Computed values

Calculations on CH₄ adsorbed on GaN(0001) with 3/4 ML F (three F per four top Ga atoms) (molecular adsorption, coverage 0.95 nm⁻²) with HSE06-D3//r2SCAN+rVV10 (remark: not checked against measurements; the slab has an unscreened polarization field; a bond of the surface opens) yield an adsorption energy (negative if bound) of -0.32 eV.